First-principles data

Sr2FeAs2O6 in No. 12, V_Sr^× center, 33-atom host supercell
functional: DFT (PBEsol)
mean outward displacement of first-shell atoms from the defect site: 0.157 Å
largest displacement of a host atom: 0.363 Å